Simulation summary

crystal, space group, case, theory, result
Ta3Ir5, Amm2, at 3 GPa, OFR2, DOS within ~0.2 eV of EF 0.550 states/eV per atom
Zr3Nb3C4, C2, -, GGA-PBEsol, DOS within ~0.2 eV of EF 0.614 states/eV per atom; Hill shear modulus 123.3 GPa; Hill-averaged Young's modulus 312.5 GPa; Poisson's ratio from the Hill-averaged bulk and shear moduli 0.267; polycrystalline longitudinal elastic wave velocity vl 7.334 km/s; polycrystalline transverse sound velocity 4.133 km/s
CdCu3O4, R3m, -, vdW-DF3-opt2, DOS within ~0.2 eV of EF 0.957 states/eV per atom
Rh2NiSb, I4/mmm, -, r²SCAN, DOS within ~0.2 eV of EF 0.891 states/eV per atom; mean carrier speed at the Fermi energy 3.130 10⁵ m/s; spin polarisation of the electronic states near the Fermi level -61.82 %; maximum atom-resolved spin moment 0.721 μ_B